Computed values

DD-RSH-CAM gives Fe on Al's site in YAG (Y3Al5O12) [Ia-3d] (on the 24d site with 4 O neighbours at a mean 1.77 Å) a nearest-neighbour distance d$_{NN}$ of Fe (neighbour: O), charge -1 of 1.96 Å and a Fe off-site displacement, q = -1 of 0.00 Å.

DD-RSH-CAM predicts that Fe$_{Ta}$ in ferroelectric lithium tantalate [R3c] has a nearest-neighbour distance d$_{NN}$ of Fe (neighbour: O), charge +5 of 1.88 Å, a Fe off-site displacement, q = +5 of 0.26 Å, a nearest-neighbour distance d$_{NN}$ of Fe (neighbour: O), charge +4 of 1.79 Å, a Fe off-site displacement, q = +4 of 0.33 Å, a nearest-neighbour distance d$_{NN}$ of Fe (neighbour: O), charge +3 of 1.82 Å and a Fe off-site displacement, q = +3 of 0.38 Å.